uncovered Pd(111) surface, reaction TiCl4 → TiCl3* + Cl* (dissociative adsorption), slab model with a 1.05 nm² lateral cell
functional: r2SCAN+rVV10
remark: r2SCAN+rVV10's magnetism here may be an artefact
Bader charge of the reacting Pd atom at the transition state: -0.04 e
Bader charge of the reacting Ti atom at the transition state: 1.81 e
Bader charge of the reacting Cl atom at the transition state: -0.50 e